amorphous SiO2 surface with an OH density of 4.1 nm⁻², reaction O-H* + Ru(EtCp)2 → O-Ru(EtCp)* + EtCpH (Ru(EtCp)2 = bis(ethylcyclopentadienyl)ruthenium) at a full inhibitor layer of tris(dimethylamino)(methyl)silane (bound by SiMe(NMe2)3 + H* → SiC5H15N2* + C2H7N; 1.4 per nm²), less one molecule per cell,, A = 1.45 nm², P = 10 Pa by transition-state theory on ωB97M-V//r2SCAN+rVV10 (remark: not checked against measurements; one patch of a glass that a learned potential made; the slab has a lower form; with estimated vibrations) → log10 of the desorption rate constant of the gaseous product in s⁻¹ at 250 °C 1.8, log10 of the reactive sticking coefficient at 250 °C -16.0